{"compound": "SrMgCo2F8", "space_group": "P2/m", "method": "r²SCAN+U", "principal component of the electric field gradient at the strontium site [×10²¹ V/m²]": 8.33, "asymmetry parameter of the electric field gradient at Sr": 0.37, "size of the Sr NMR quadrupolar coupling C_Q [MHz]": 61.4, "highest-frequency Sr NQR line [MHz]": 10.1, "principal component of the electric field gradient at the magnesium site [×10²¹ V/m²]": 1.10, "asymmetry parameter of the electric field gradient at Mg": 0.32}
{"compound": "KSnBi", "space_group": "P63mc", "method": "r²SCAN+rVV10 shifted to the HSE06 gap", "refractive index at 589 nm (E ⊥ c)": 4.80, "refractive index along the c axis at 589 nm": 3.04}